We ran SCAN on a neutral missing sulfur atom in a sheet of GeSSe (calculated in a cell of 36 atoms) (remark: doubtful) and found that its net spin moment of the cell is 0.500 μB and its largest spin moment on one atom is 0.013 μB.
We ran DFT (r2SCAN) on a neutral nitrogen interstitial in ZrSi5N8 [I-4] (calculated in a cell of 28 atoms) and found that its net spin moment of the cell is 1 μB and its largest spin moment on one atom is 0.312 μB.
We ran DFT-PBEsol on substitutional antimony on the platinum site (site 1 of 3) in a sheet of Pt4SSe7 (1 in every 8 substituted) (remark: doubtful) and found that its net spin moment of the cell is 0.406 μB and its largest spin moment on one atom is 0.041 μB.
When the neutral hydrogen interstitial in cuprite cuprous oxide (calculated in a cell of 24 atoms) is calculated with DFT-PBEsol (remark: doubtful: the moment doesn't fit the electron count, so bands are partly filled on this k-mesh), the net spin moment of the cell is 0.576 μB and the largest spin moment on one atom is 0.114 μB.
When Sn substituting for Sb in In3As2Sb [I-4m2] (1 in 5) is calculated with DFT-PBEsol (remark: doubtful), the net spin moment of the cell is 0.479 μB and the largest spin moment on one atom is 0.071 μB.
When substitutional iron on the molybdenum site in a sheet of MoS2 (molybdenum disulfide) (with 25% iron) is calculated with DFT-PBE, the net spin moment of the cell is 2 μB and the largest spin moment on one atom is 1.953 μB.
When substitutional oxygen on the fluorine site (site 3 of 3) in Ba2HF3 [R3m] (1 in every 12 substituted) is calculated with vdW-DF2, the net spin moment of the cell is 1 μB and the largest spin moment on one atom is 0.552 μB.
We ran MS2 on N substituting for O in H4FeO2Cl2 [C2/m] (25% N) and found that its net spin moment of the cell is 9 μB and its largest spin moment on one atom is 3.864 μB.